{"formula": "tetragonal gallium antimonide (GaSb)", "sg": "I4̄m2, No. 119", "case": "-0.75% [110] uniaxial strain", "xc": "PET-MAD-S 1.6 (machine-learned potential)", "strain energy [meV per atom]": 0.452, "uniaxial tensile stress (negative in compression) [GPa]": -0.798}
{"formula": "rhombohedral GaScMgO₄", "sg": "R3m, No. 160", "case": "+1% [0001] uniaxial strain, lateral dimensions fixed", "xc": "MACE-MPA-0+D3(BJ) (machine-learned potential)", "strain energy [meV per atom]": 0.839, "uniaxial tensile stress (negative in compression) [GPa]": 2.342}
{"formula": "monoclinic Al₅Co₂Ru₃", "sg": "P2/m, No. 10", "case": "+1.5% [100] uniaxial strain", "xc": "SevenNet-0 (machine-learned potential)", "strain energy [meV per atom]": 1.408, "uniaxial tensile stress (negative in compression) [GPa]": 2.306}
{"formula": "Pt5InP", "sg": "P4/mmm", "case": "+1% biaxial strain in the (110) plane, other dimensions held", "xc": "PET-MAD-S 1.6 (machine-learned potential)", "strain energy [meV per atom]": 3.980, "direction-averaged in-plane stress σ_ip (positive for tension) [GPa]": 3.990}
{"formula": "rhombohedral ZnCdSSe", "sg": "R3m, No. 160", "case": "(0001) biaxial strain, ε = +1%", "xc": "PBEsol", "strain energy [meV per atom]": 1.453, "direction-averaged in-plane stress σ_ip (positive for tension) [GPa]": 0.985}
{"formula": "hexagonal molybdenum phosphide", "case": "+1.2% [112̄0] uniaxial strain", "xc": "PET-OMat-S (machine-learned potential)", "strain energy [meV per atom]": 1.665, "uniaxial tensile stress (negative in compression) [GPa]": 3.059}
{"formula": "monoclinic ordered Ga₀.₇₅Al₀.₂₅As", "sg": "Cm, No. 8", "case": "(001) biaxial strain, ε = +0.5%", "xc": "GFN1-xTB (tight binding)", "strain energy [meV per atom]": 0.352, "direction-averaged in-plane stress σ_ip (positive for tension) [GPa]": 0.449}
{"formula": "rhombohedral Zn₃MgCa₂O₆", "sg": "R3, No. 146", "case": "-3% (0001) biaxial strain, out-of-plane dimension fixed", "xc": "SevenNet-0 (machine-learned potential)", "strain energy [meV per atom]": 17.55, "direction-averaged in-plane stress σ_ip (positive for tension) [GPa]": -7.021}